Computed values

r2SCAN meta-GGA gives BaNb6AgO9 (I2_12_12_1, #24) (pair in the far arrangement) a minimum Ag–Ag separation of 5.277 Å.